{"formula": "CoCu5", "sg": "R-3m", "xc": "GGA-PBEsol", "density of states within about 0.4 eV of the Fermi level [states/eV per atom]": 0.812, "spin polarisation near the Fermi level [%]": -56.82, "largest spin moment on one atom [μB]": 1.424}
{"formula": "hcp Mg (10-10) surface", "sg": "P63/mmc", "case": "22.0 Å film", "xc": "LDA (VWN)", "density of states within about 0.2 eV of the Fermi level [states/eV per atom]": 0.484}